Simulation summary

r2SCAN+rVV10 gives the (101) face of tetragonal AlAg$_{2}$TlS$_{4}$ (I$\bar{4}$) a surface formation energy of 0.51 J/m^2.
r2SCAN meta-GGA gives the (101) face of anatase hafnium oxide (I4$_{1}$/amd) an ionisation energy of 7.48 eV.
r2SCAN+rVV10 predicts that the (0001) face of hexagonal Ti$_{8}$Na$_{3}$B$_{18}$ (P$\bar{6}$m2) has a surface formation energy of 0.34 J/m^2.
HSE06 hybrid DFT gives Sb(N3)3 (P-1) a calculated minimum direct band gap of 3.32 eV and a bandgap calculated with spin–orbit coupling (SOC) of 3.22 eV.
r2SCAN+rVV10 gives monoclinic Sn$_{2}$BF$_{7}$ (C2/m) (no spin) a density of 4.20 g/cc and a cohesive energy E$_{c}$ of 4.67 eV per atom.
r2SCAN meta-GGA predicts that BaPb2Hf2S7 (Cmc21) has a bulk modulus B$_{0}$ of 57 GPa.
r2SCAN+rVV10 gives monoclinic Nb$_{4}$TiSe$_{10}$ (Pm) a formation energy from the elements of -0.97 eV per atom.
r2SCAN meta-GGA predicts that LiSc12(NH)(NH2)5F30 (P1) has a hole self-trapping energy of 1.55 eV and a hole polaron level above the VBM of 3.12 eV.
r2SCAN meta-GGA gives the (111) face of cubic ScK$_{3}$F$_{6}$ (Ia$\bar{3}$) a surface formation energy of 0.29 J/m^2.
r2SCAN meta-GGA gives the (041) face of orthorhombic Sn$_{3}$CoMn$_{2}$ (Cmmm) a surface formation energy of 1.00 J/m^2.
r2SCAN+U+rVV10 gives trigonal nickel perrhenate (NiRe$_{2}$O$_{8}$) (P$\bar{3}$m1) a formation energy from the elements of -1.70 eV per atom.
r2SCAN meta-GGA predicts that tetragonal yttrium dialuminide (YAl$_{2}$) (I4$_{1}$/amd) has a net spin moment of 0.00 μ_B/atom.
r2SCAN+rVV10 predicts that triclinic TiLi$_{3}$KO$_{4}$ (P$\bar{1}$) has a V/N of 11.6 Å³/atom.
r2SCAN meta-GGA predicts that the (0001) surface of Pd2Ta5Mo2N6 (R3m) (remark: on (0001), with the saddle 0.12 eV below the gas) has a kinetic barrier to dissociative adsorption of H$_{2}$ gas with the r2SCAN meta-GGA of 0 eV.
r2SCAN+rVV10 gives trigonal Ta$_{9}$CsTe$_{16}$ (P$\bar{3}$m1) a V/N of 30.5 Å³/atom.
HSE06 hybrid DFT gives Bi2Te3 (P-3m1) a calculated electronic band gap of 1.03 eV. When Bi2Te3 (rhombohedral) is measured, the band gap is 0.15 eV (approximate).